the aqueous cleavage of the Si-Si bond of SiF-Si at a corner of a ten-atom cage cut from silicon and capped with H, as on a (111) face (a cluster model of silicon) by F⁻ with NH4⁺, 3 further explicit waters, etchant at 1 mol/L, its parts already together, associative path | r2SCAN-D4/SMD//B3LYP-D4 (remark: this method missed its lab check) | relative Gibbs energy of the pre-reactive complex (25 °C, separated reactants as zero) 30.2 kJ mol⁻¹ | Gibbs free energy of the first transition state (Si-F bond formation) relative to the separated reactants at 25 °C 35.9 kJ mol⁻¹ | relative free energy ΔG of the adduct IM1 at 25 °C (separated reactants taken as zero) 27.6 kJ mol⁻¹ | Gibbs energy of the second transition state relative to the separated reactants (Si-O forms and Si-Si breaks, 25 °C) 84.5 kJ/mol | free energy of intermediate 2, with the bond cleaved and a new group on the centre, relative to the isolated reactants at 25 °C 76.4 kJ mol⁻¹ | TS3 free energy referenced to the free reactants (H transfer, 25 °C) 68.5 kJ mol⁻¹
hafnium boride (HfB₂) [P6/mmm], manganese replacing boron | RPBE on r2SCAN geometries (remark: not checked against measurements; may not be converged with the cell's size) | Mn impurity formation energy, referenced to bulk Mn and bulk B 4.82 eV
Cu₂Al₃ intermetallic [P-3m1], free-standing 2.91 nm thick (10-10) film, 25 atomic layers thick, Al-terminated top and bottom, current in the [1-210] direction at 300 K | PBEsol on rescaled r2SCAN geometries (remark: not checked against measurements) | ballistic electrical conductance per unit width with a rigid -0.2 eV shift of the Fermi level 20.9 G₀/nm | ballistic electrical conductance per unit width with a rigid -0.1 eV shift of the Fermi level 21.0 G₀/nm | ballistic electrical conductance per unit width with a rigid +0.1 eV shift of the Fermi level 20.5 G₀/nm | ballistic electrical conductance per unit width with a rigid +0.2 eV shift of the Fermi level 20.5 G₀/nm
fluorinated monoclinic HfO2(-111), with 18.3 F per nm², after adding 3.1 HF per nm², one impact of a neutral 25 eV Ar atom, incident along the normal, aimed at a point 0.1 Å from the highest Hf atom, on a line that passes 0.82 Å from F 1.7 Å above the top and 0.10 Å from Hf at the top, slab at 0 K, at the moment of the greatest force on the projectile | r2SCAN molecular dynamics (remark: one trajectory, not a mean) | total force on the impinging particle 23.0 eV/Å | distance r from the incident particle to the nearest F atom 1.64 angstrom | depth of the projectile relative to the highest host atom (positive below, negative above) -2.85 angstrom
rutile GeO2 [P42/mnm], Au on Ge's site, charge +1, atom: Ge with 6 O at 1.85 to 1.90 Å, 3.5 Å from the defect | r2SCAN | Ge Bader charge q (ground state) 2.59 e | change in Ge Bader charge relative to the perfect crystal 0.01 e
amorphous Ga-Zn-O with Ga:Zn = 1:2, O atom (neighbours Ga at 1.89 Å (which has 5 O), Ga at 1.90 Å (3 O), Zn at 1.95 Å (4 O); 2.78 Å from the defect) at an O vacancy (charge +1; the missing O was bonded to 1 Ga and 2 Zn; nearest metals Ga at 1.6 Å, Zn at 1.9 Å, Zn at 2.1 Å, Ga at 2.9 Å and Zn at 3.4 Å) | LAK on r2SCAN geometries (remark: not checked against measurements; a learned potential made the glass; this form is never the stable one in HSE06) | Fermi contact coupling A_iso of ¹⁷O -61.9 MHz | principal ¹⁷O HFCC (smallest in magnitude) -52.3 MHz | principal ¹⁷O HFCC (middle in magnitude) -52.4 MHz | largest-magnitude principal value of the ¹⁷O hyperfine tensor -80.8 MHz
(110) surface of MgF₂, ligand transfer F* + AlCl3 → Cl* + AlFCl2, which hands Cl to a top Mg atom (originally bonded to 5 F), 1.58 nm² surface cell | RPBE//r2SCAN+rVV10 (remark: not checked against measurements) | ΔE of the deepest bound state found vs. the separated reactants -0.97 eV
1 ML H on diamond(111) (one H per topmost C atom), reaction C-H* + ZnEt2 → C-ZnEt* + C2H6 (ligand exchange on a hydrogen-ended surface), 0.88 nm² surface cell | ωB97M-V//r2SCAN+rVV10 with a CCSD(T) cluster correction (remark: not checked against measurements) | forward reaction barrier from the adsorbed state 2.83 eV | ΔETS with reactants at infinite separation as reference 2.26 eV | energy barrier of the reverse surface reaction, from adsorbed products 2.81 eV | overall reaction barrier, maximum energy rise from any state to a subsequent state, including product desorption 2.83 eV